First-principles data

With r2SCAN+U, we obtain for CaV₄O₁₀ (Pmm2, no. 25) a mean on site force constant (Ca) of 117 N/m, a mean on site force constant (V) of 595 N/m and a mean on site force constant (O) of 253 N/m. Calculations on Mn₂CrGeS₆ (R3, no. 146) with DFT (r2SCAN) yield a mean on site force constant (Mn) of 126 N/m, a mean on site force constant (Cr) of 160 N/m, a mean on site force constant (Ge) of 85 N/m and a mean on site force constant (S) of 108 N/m. With r2SCAN+rVV10, we obtain for HfSe₂ (R3̄m, no. 166) a mean on site force constant (Hf) of 160 N/m and a mean on site force constant (Se) of 123 N/m. With r2SCAN+U, we obtain for AgNiAlF₆ (P3̄1c, no. 163) a mean on site force constant (Ag) of 53 N/m, a mean on site force constant (Ni) of 245 N/m, a mean on site force constant (Al) of 383 N/m and a mean on site force constant (F) of 143 N/m. Calculations on Mg₂MnAsO₆ (P1, no. 1) with r2SCAN+U yield a mean on site force constant (Mg) of 184 N/m, a mean on site force constant (Mn) of 303 N/m, a mean on site force constant (As) of 514 N/m and a mean on site force constant (O) of 235 N/m. Calculations on Fe(SeO4)F (C2/c) with r2SCAN+U yield a mean on site force constant (Fe) of 262 N/m, a mean on site force constant (Se) of 916 N/m, a mean on site force constant (O) of 272 N/m and a mean on site force constant (F) of 119 N/m. Calculations on V₃OF₅ (C2/m, no. 12) with r2SCAN+U yield a mean on site force constant (V) of 266 N/m, a mean on site force constant (O) of 151 N/m and a mean on site force constant (F) of 125 N/m. With DFT (r2SCAN), we obtain for CrCoPt2 (P4/mmm) a mean on site force constant (Cr) of 148 N/m, a mean on site force constant (Co) of 128 N/m and a mean on site force constant (Pt) of 194 N/m. With DFT (r2SCAN), we obtain for SrHfGe₂O₇ (C2, no. 5) a mean on site force constant (Sr) of 143 N/m, a mean on site force constant (Hf) of 381 N/m, a mean on site force constant (Ge) of 582 N/m and a mean on site force constant (O) of 258 N/m. Calculations on SrPtRuO₆ (P312, no. 149) with DFT (r2SCAN) yield a mean on site force constant (Sr) of 80 N/m, a mean on site force constant (Pt) of 620 N/m, a mean on site force constant (Ru) of 486 N/m and a mean on site force constant (O) of 196 N/m. With DFT (r2SCAN), we obtain for EuBi₂O₄I (P4/mmm, no. 123) a mean on site force constant (Eu) of 192 N/m, a mean on site force constant (Bi) of 190 N/m, a mean on site force constant (O) of 137 N/m and a mean on site force constant (I) of 41 N/m. Calculations on La2B8O15 (P2/c) with DFT (r2SCAN) yield a mean on site force constant (La) of 181 N/m, a mean on site force constant (B) of 505 N/m and a mean on site force constant (O) of 402 N/m.